Relaxed structures from a DFT study of C on As's site at the B core of the 30° Shockley partial in BAs (F-43m)

They can include metastable forms and reference structures, such as a clean host or a free molecule. Learned potentials proposed many of the starting structures, and made any amorphous part.

The defect in the dipole's cell (As287B288C, charge -1), relaxed in r2SCAN:
576
Lattice="18.0959 -16.6167 0.8433 17.1672 16.6167 -0.6945 0 0 13.5337" pbc="T T T"
As 10.549 7.951 -0.267
B 12.526 8.638 -0.168
B 24.263 8.636 -0.211
B 14.579 3.105 -0.057
As 14.526 5.178 -0.113
As 20.399 5.177 -0.092
B 16.483 5.867 -0.091
B 22.338 5.875 -0.137
As 16.464 7.939 -0.104
As 22.322 7.937 -0.146
B 18.421 8.627 -0.099
As 12.543 10.723 -0.148
As 18.425 10.699 -0.076
B 14.522 11.403 -0.085
B 20.379 11.385 -0.095
As 18.509 2.411 -0.02
B 20.443 3.108 -0.046
As 14.571 13.48 -0.018
As 20.402 13.458 -0.041
B 16.548 14.177 0.006
As 16.663 -0.358 0.087
B 12.802 0.329 0.077
B 18.592 0.338 0.066
B 22.65 -2.41 0.222
As 10.909 -0.39 0.152
B 10.945 -2.476 0.255
As 24.7 -5.855 0.376
B 9.058 -5.305 0.401
As 9.057 -3.284 0.397
As 26.683 -3.018 0.421
As 7.095 -5.937 0.499
B 26.676 -5.131 0.47
B 5.178 -2.473 0.609
As 5.226 -0.37 0.742
B 28.706 -2.371 0.773
B 3.343 0.356 0.827
As 34.775 -0.343 0.968
B 32.858 0.361 1.018
As 3.542 2.439 1.005
B 5.548 3.114 1.081
As 28.854 -0.292 1.154
As 5.59 5.193 1.155
B 29.116 3.187 1.295
As 29.145 5.236 1.321
B 7.576 5.855 1.319
B 25.256 5.912 1.443
As 25.253 7.959 1.448
B 9.558 8.662 1.388
As 9.648 2.363 1.499
As 27.183 2.524 1.487
As 11.563 5.17 1.496
As 23.324 5.194 1.541
As 13.514 7.947 1.541
As 21.435 2.42 1.646
B 11.609 3.089 1.565
B 23.36 3.127 1.583
As 17.47 5.174 1.611
B 13.528 5.867 1.558
B 19.417 5.865 1.6
As 19.398 7.934 1.589
B 15.481 8.633 1.584
B 21.347 8.622 1.559
As 15.493 10.709 1.609
As 21.344 10.685 1.577
B 17.457 11.398 1.626
As 8.095 -0.565 1.749
B 21.531 0.348 1.728
As 15.575 2.409 1.662
B 17.52 3.103 1.659
As 17.498 13.474 1.688
B 19.457 14.166 1.679
B 17.75 -13.464 1.843
As 13.753 -0.374 1.8
As 19.6 -0.352 1.76
As 25.397 -0.294 1.753
B 9.907 0.31 1.81
B 15.68 0.337 1.77
As 15.793 -14.165 1.852
As 17.796 -11.395 1.904
B 19.759 -10.711 1.924
As 19.773 -8.637 1.947
B 15.876 -7.951 1.911
As 15.856 -5.889 1.925
B 17.799 -5.191 1.918
As 11.921 -3.153 1.947
As 17.752 -3.12 1.871
B 13.849 -2.451 1.879
B 19.695 -2.424 1.869
B 13.921 -10.698 1.954
As 13.933 -8.637 1.968
B 21.735 -7.952 1.991
As 21.731 -5.874 1.972
B 11.958 -5.22 1.986
B 23.694 -5.174 2.035
As 23.663 -3.094 1.965
B 25.616 -2.358 2.021
As 25.683 -8.66 2.136
B 10.043 -7.984 2.072
As 10.026 -5.936 2.083
B 8.073 -2.572 2.08
As 27.673 -5.854 2.207
B 6.122 -5.255 2.215
B 27.167 0.571 2.174
As 6.132 -3.202 2.252
B 29.661 -5.191 2.376
As 29.704 -3.109 2.45
B 6.347 0.317 2.411
B 31.709 -2.435 2.526
As 2.383 -0.356 2.502
B 0.466 0.357 2.55
As 31.905 -0.349 2.695
B 30.027 0.353 2.776
As 6.552 2.387 2.767
As 30.083 2.457 2.928
B 28.174 5.922 3.036
B 8.576 3.028 3.093
B 26.209 3.287 3.139
As 8.575 5.139 3.057
As 26.212 5.291 3.133
As 10.546 7.952 3.118
B 10.551 5.853 3.151
B 22.346 5.874 3.245
As 22.329 7.936 3.237
B 12.523 8.64 3.218
B 24.279 8.625 3.173
As 12.54 10.726 3.24
As 12.622 2.395 3.305
As 24.327 2.458 3.279
B 14.574 3.101 3.329
B 20.451 3.107 3.336
As 14.524 5.175 3.271
As 20.404 5.177 3.29
B 16.481 5.865 3.292
As 16.464 7.939 3.279
B 18.421 8.628 3.283
As 18.428 10.701 3.306
B 14.518 11.404 3.303
B 20.384 11.388 3.287
As 20.417 13.462 3.34
B 18.614 0.34 3.446
B 24.36 0.368 3.391
As 18.515 2.412 3.362
As 14.564 13.481 3.374
B 16.539 14.175 3.399
As 18.701 -14.17 3.524
B 20.678 -13.474 3.549
As 16.682 -0.356 3.467
As 22.476 -0.338 3.459
B 12.747 0.322 3.481
B 14.85 -13.459 3.574
As 14.884 -11.392 3.629
As 20.73 -11.402 3.616
B 16.835 -10.705 3.609
As 16.845 -8.637 3.632
B 18.797 -7.95 3.636
As 18.781 -5.879 3.624
B 14.879 -5.202 3.625
B 20.735 -5.188 3.645
As 14.833 -3.134 3.579
As 20.692 -3.116 3.588
B 10.934 -2.466 3.643
B 16.765 -2.429 3.553
B 22.638 -2.408 3.61
As 10.813 -0.4 3.556
B 22.707 -10.723 3.679
As 11.018 -8.652 3.745
As 22.726 -8.639 3.7
B 12.959 -7.955 3.68
As 12.94 -5.895 3.671
B 24.699 -7.953 3.796
As 24.707 -5.855 3.762
B 9.037 -5.244 3.791
As 9.021 -3.176 3.79
As 26.699 -3.031 3.799
As 7.096 -5.935 3.883
B 26.684 -5.137 3.852
B 5.207 -2.477 3.99
B 27.229 0.567 3.998
B 28.734 -2.389 4.136
As 5.341 -0.39 4.101
B 3.413 0.346 4.183
As 28.987 -0.315 4.416
As 34.749 -0.345 4.383
B 32.827 0.359 4.432
As 3.555 2.432 4.383
B 5.555 3.107 4.455
As 5.594 5.19 4.536
B 29.136 3.196 4.647
As 27.215 2.515 4.718
As 29.151 5.24 4.698
B 7.578 5.853 4.701
B 9.556 8.662 4.778
As 9.622 2.353 4.888
B 11.596 3.079 4.949
As 11.557 5.163 4.88
As 23.322 5.196 4.934
B 13.525 5.862 4.942
B 25.254 5.915 4.857
As 13.513 7.943 4.923
As 25.253 7.961 4.858
B 21.345 8.619 4.94
As 25.524 -0.28 5.013
As 15.579 2.41 5.042
As 21.431 2.421 5.039
B 17.522 3.104 5.041
B 23.355 3.13 4.975
As 17.471 5.174 4.992
B 19.418 5.865 4.981
As 19.397 7.933 4.97
B 15.481 8.63 4.966
As 15.495 10.706 4.991
As 21.341 10.681 4.961
B 17.46 11.396 5.008
B 15.69 0.338 5.14
B 21.512 0.348 5.138
As 17.502 13.471 5.068
B 19.462 14.168 5.057
As 15.786 -14.165 5.247
B 17.746 -13.465 5.234
As 13.771 -0.373 5.17
As 19.588 -0.352 5.164
B 9.8 0.297 5.247
As 17.794 -11.395 5.294
B 13.924 -10.694 5.342
B 19.758 -10.709 5.308
As 19.772 -8.635 5.335
As 15.855 -5.889 5.327
B 17.798 -5.191 5.311
As 11.925 -3.153 5.328
As 17.75 -3.121 5.26
As 23.676 -3.083 5.344
B 13.852 -2.45 5.27
B 19.692 -2.424 5.258
As 13.934 -8.635 5.368
B 15.876 -7.95 5.364
B 21.736 -7.949 5.376
As 21.734 -5.869 5.358
B 11.96 -5.22 5.373
B 23.7 -5.168 5.417
B 25.642 -2.345 5.385
As 25.682 -8.662 5.526
B 10.045 -7.984 5.459
As 10.028 -5.937 5.452
B 8.047 -2.565 5.547
As 27.669 -5.852 5.596
B 6.117 -5.261 5.602
As 6.118 -3.211 5.651
B 29.654 -5.184 5.767
As 29.692 -3.098 5.847
B 31.69 -2.426 5.919
As 8.036 -0.561 5.91
As 2.411 -0.352 5.864
B 6.234 0.335 5.852
B 0.494 0.368 5.921
As 31.807 -0.333 6.112
B 29.857 0.389 6.199
As 6.527 2.398 6.162
As 30.034 2.471 6.32
As 8.57 5.14 6.444
B 28.18 5.91 6.421
B 8.566 3.033 6.481
B 26.271 3.117 6.512
As 26.247 5.201 6.51
B 10.55 5.852 6.535
As 10.548 7.951 6.501
B 22.338 5.875 6.63
As 22.322 7.937 6.62
B 12.525 8.637 6.599
B 24.263 8.636 6.556
As 12.543 10.722 6.62
B 24.51 0.38 6.74
As 12.63 2.4 6.684
As 18.509 2.411 6.748
As 24.349 2.44 6.655
B 14.579 3.105 6.71
B 20.443 3.109 6.721
As 14.526 5.177 6.653
As 20.399 5.177 6.675
B 16.483 5.866 6.676
As 16.464 7.939 6.663
B 18.421 8.627 6.667
As 18.425 10.699 6.691
B 14.522 11.403 6.682
B 20.378 11.385 6.671
As 20.402 13.458 6.726
As 22.556 -0.339 6.82
B 12.802 0.328 6.844
B 18.592 0.338 6.835
As 14.571 13.48 6.75
B 16.546 14.176 6.775
As 18.705 -14.149 6.915
B 20.683 -13.472 6.928
B 16.759 -2.429 6.94
As 10.909 -0.39 6.919
As 16.663 -0.358 6.855
B 14.827 -13.461 6.964
As 14.878 -11.39 7.021
As 20.729 -11.401 6.999
B 16.836 -10.702 6.995
B 18.793 -7.958 7.022
As 18.779 -5.882 7.014
B 14.887 -5.232 7.038
B 20.733 -5.188 7.03
As 14.833 -3.148 6.977
As 20.697 -3.113 6.971
B 10.945 -2.476 7.024
B 22.65 -2.41 6.991
B 22.704 -10.726 7.061
As 11.029 -8.652 7.142
As 16.846 -8.642 7.089
As 22.702 -8.642 7.095
B 12.989 -7.959 7.092
As 12.941 -5.901 7.063
As 24.7 -5.856 7.148
B 24.686 -7.954 7.186
B 9.058 -5.305 7.17
B 26.676 -5.131 7.239
As 9.057 -3.285 7.164
As 26.684 -3.017 7.189
As 7.095 -5.938 7.266
B 5.177 -2.473 7.375
B 28.707 -2.37 7.542
As 5.226 -0.37 7.509
B 3.344 0.357 7.595
As 34.773 -0.344 7.74
B 32.859 0.368 7.787
As 3.543 2.441 7.775
B 5.549 3.114 7.849
As 28.856 -0.288 7.924
As 5.588 5.193 7.924
B 29.115 3.19 8.064
As 29.145 5.237 8.092
B 7.575 5.855 8.087
B 25.253 5.911 8.211
As 25.246 7.959 8.218
B 9.559 8.661 8.157
As 9.648 2.363 8.266
As 27.183 2.523 8.256
B 11.609 3.09 8.331
As 11.563 5.17 8.262
As 23.323 5.193 8.308
B 13.528 5.867 8.325
As 13.515 7.946 8.307
B 21.345 8.622 8.325
As 21.343 10.685 8.343
As 15.576 2.41 8.428
As 21.434 2.419 8.413
B 17.52 3.104 8.426
B 23.359 3.126 8.35
As 17.47 5.175 8.377
B 19.417 5.865 8.366
As 19.397 7.934 8.355
B 15.481 8.632 8.35
As 15.493 10.709 8.375
B 17.457 11.398 8.393
B 19.456 14.169 8.446
As 8.095 -0.565 8.515
As 19.599 -0.354 8.529
As 25.395 -0.296 8.52
B 15.679 0.339 8.537
B 21.529 0.347 8.496
As 17.498 13.474 8.455
As 15.795 -14.153 8.627
B 17.739 -13.425 8.631
As 17.75 -3.122 8.641
B 19.691 -2.426 8.638
As 13.751 -0.367 8.569
B 9.906 0.311 8.576
As 17.776 -11.329 8.71
B 13.913 -10.693 8.735
B 19.75 -10.706 8.684
As 15.878 -5.944 8.745
As 21.719 -5.881 8.745
B 17.79 -5.187 8.698
As 11.919 -3.15 8.718
As 23.659 -3.099 8.733
B 13.844 -2.439 8.655
As 13.988 -8.641 8.788
As 19.7 -8.642 8.751
B 10.031 -7.984 8.848
B 21.691 -7.955 8.778
B 11.954 -5.217 8.761
B 23.686 -5.179 8.804
B 8.072 -2.571 8.847
B 25.613 -2.36 8.789
As 25.684 -8.661 8.908
As 10.023 -5.935 8.853
B 27.165 0.57 8.941
B 16.026 -8.065 8.996
As 27.673 -5.854 8.975
B 6.121 -5.254 8.981
As 6.131 -3.202 9.018
B 29.661 -5.19 9.143
As 29.705 -3.108 9.217
B 6.348 0.317 9.178
B 31.71 -2.432 9.293
As 2.381 -0.352 9.269
B 0.464 0.366 9.317
As 31.906 -0.344 9.462
B 30.033 0.366 9.543
As 6.553 2.387 9.534
As 30.096 2.479 9.695
As 8.575 5.139 9.824
B 28.169 5.922 9.803
B 8.576 3.028 9.86
B 26.206 3.286 9.906
As 26.209 5.289 9.899
B 10.552 5.853 9.918
As 10.549 7.953 9.885
B 24.271 8.626 9.939
As 24.324 2.454 10.046
As 14.524 5.176 10.038
B 22.344 5.874 10.012
As 16.464 7.939 10.046
As 22.324 7.936 10.003
B 12.525 8.64 9.984
As 12.541 10.726 10.007
As 12.621 2.399 10.072
As 18.515 2.412 10.129
B 14.574 3.102 10.096
B 20.45 3.107 10.103
As 20.404 5.177 10.057
B 16.481 5.866 10.059
B 18.421 8.628 10.05
As 18.428 10.701 10.073
B 14.519 11.405 10.07
B 20.383 11.389 10.054
As 14.564 13.482 10.14
As 20.416 13.463 10.107
As 16.681 -0.355 10.234
As 22.47 -0.347 10.226
B 12.744 0.328 10.248
B 18.613 0.341 10.213
B 24.356 0.362 10.158
B 16.539 14.177 10.164
As 18.696 -14.156 10.29
B 20.675 -13.467 10.316
B 14.871 -13.416 10.341
As 14.831 -3.13 10.346
B 16.763 -2.425 10.319
As 10.812 -0.397 10.323
As 20.721 -11.395 10.383
As 14.922 -11.324 10.398
B 22.699 -10.722 10.445
B 16.832 -10.357 10.386
C 16.84 -8.636 10.398
B 18.461 -8.061 10.398
B 12.951 -7.962 10.447
As 12.943 -5.898 10.438
As 18.728 -5.938 10.389
B 14.882 -5.193 10.392
B 20.699 -5.226 10.411
As 20.673 -3.139 10.355
B 10.931 -2.463 10.41
B 22.625 -2.423 10.377
As 11.013 -8.652 10.513
As 22.711 -8.639 10.467
As 24.704 -5.857 10.528
B 24.691 -7.953 10.563
As 7.093 -5.934 10.65
B 9.033 -5.241 10.558
B 26.682 -5.137 10.618
As 9.018 -3.174 10.557
As 26.699 -3.031 10.565
B 5.207 -2.476 10.756
B 27.228 0.566 10.765
B 28.735 -2.385 10.902
As 5.341 -0.389 10.867
B 3.414 0.348 10.949
As 34.748 -0.343 11.145
As 3.555 2.435 11.147
As 28.989 -0.31 11.181
B 32.829 0.368 11.196
B 5.555 3.108 11.221
As 5.592 5.19 11.3
B 29.135 3.199 11.412
As 27.216 2.515 11.483
As 29.151 5.242 11.462
B 7.577 5.854 11.467
B 9.559 8.663 11.542
As 11.557 5.164 11.647
B 25.252 5.914 11.623
As 25.245 7.961 11.622
As 9.622 2.354 11.656
B 11.596 3.081 11.716
B 23.353 3.129 11.741
As 23.32 5.195 11.7
B 13.525 5.863 11.709
B 19.418 5.865 11.748
As 13.514 7.943 11.69
As 19.396 7.933 11.738
B 15.482 8.63 11.733
B 21.344 8.62 11.708
As 21.34 10.682 11.728
B 16.031 -8.06 11.813
As 25.522 -0.282 11.779
As 15.579 2.411 11.809
As 21.43 2.419 11.805
B 17.522 3.104 11.808
As 17.471 5.175 11.76
As 15.495 10.706 11.757
B 17.46 11.396 11.775
As 17.503 13.472 11.833
B 19.462 14.169 11.823
As 13.768 -0.367 11.935
As 19.588 -0.354 11.93
B 15.69 0.339 11.907
B 21.51 0.346 11.904
As 15.787 -14.153 12.008
B 17.734 -13.422 11.98
As 17.775 -11.326 12.024
As 15.878 -5.942 12.04
As 17.749 -3.122 12.024
B 13.848 -2.439 12.028
B 19.688 -2.426 12.023
B 9.799 0.299 12.014
B 13.917 -10.689 12.096
B 19.749 -10.703 12.082
As 13.993 -8.639 12.081
As 19.701 -8.638 12.063
B 21.693 -7.951 12.122
As 21.722 -5.876 12.118
B 11.957 -5.218 12.132
B 17.79 -5.187 12.064
As 11.923 -3.151 12.092
As 23.672 -3.087 12.108
B 10.031 -7.984 12.216
As 10.025 -5.937 12.216
B 23.692 -5.172 12.181
B 25.639 -2.347 12.15
As 25.685 -8.661 12.288
B 8.046 -2.564 12.314
As 27.67 -5.851 12.361
B 6.116 -5.26 12.369
As 6.117 -3.21 12.418
B 29.654 -5.183 12.532
As 29.692 -3.096 12.612
As 2.411 -0.35 12.629
B 6.234 0.335 12.619
B 31.691 -2.426 12.684
As 8.036 -0.56 12.678
B 0.494 0.372 12.675
As 31.808 -0.332 12.875
As 6.527 2.399 12.928
B 29.857 0.39 12.965
As 30.034 2.471 13.083
B 8.566 3.033 13.247
As 8.57 5.14 13.21
B 28.18 5.909 13.181
B 26.271 3.117 13.277
As 26.247 5.201 13.275
B 10.55 5.852 13.302
As 24.349 2.44 13.42
B 24.51 0.38 13.506
As 12.63 2.4 13.452
As 22.557 -0.34 13.586
As 18.703 -14.144 13.656
B 14.827 -13.46 13.727
B 20.683 -13.471 13.693
As 16.847 -8.64 13.709
B 14.886 -5.233 13.749
As 14.834 -3.149 13.717
As 20.697 -3.113 13.735
B 16.759 -2.43 13.701
As 14.878 -11.39 13.773
As 20.73 -11.399 13.761
B 16.836 -10.702 13.759
B 22.705 -10.725 13.826
As 22.705 -8.641 13.837
B 12.987 -7.96 13.803
B 18.794 -7.958 13.785
As 12.94 -5.902 13.814
As 18.78 -5.882 13.766
B 20.733 -5.187 13.792
As 11.027 -8.653 13.882
B 24.688 -7.953 13.939
